When a free-standing 1.07 nm thick (100) film of Cu (space group Fm-3m) (6 atomic layers, with 7.8 N atoms/nm² adsorbed in an ordered layer on the top face) is calculated with RPBE on rescaled r2SCAN geometries (remark: this method missed its lab check on elements' work functions), the work function (mean of the top and bottom faces) is 4.46 eV.
We ran PBEsol on rescaled r2SCAN geometries on a freestanding nanowire (growth direction [0001], diameter 0.47 nm) of TaSi$_2$ (space group P6$_2$22) (8 atoms per unit cell, composition Ta$_3$Si$_5$) (remark: this method missed its lab check on elements' work functions) and found that its work function is 4.48 eV.
When a free-standing 0.47 nm diameter [10-10] nanowire of Ni2Al3 (space group P-3m1) (9 atoms per repeat, as Al5Ni4) is calculated with PBEsol on rescaled r2SCAN geometries (remark: this method missed its lab check on elements' work functions; partly reconstructed from the ideal cut), the work function is 4.21 eV.
When initially clean Co(0001) after adsorption of 9.5 H atoms per nm² (simulation cell with a 0.63 nm² cross-section parallel to the surface) is calculated with r2SCAN+rVV10 (remark: this method missed its lab check on level shifts), the work function is 5.04 eV and the change in work function from the unmodified surface is -0.03 eV.